- Ta5Al in C2/m, at 6 GPa: r²SCAN atomic volume 17.2 Å³/atom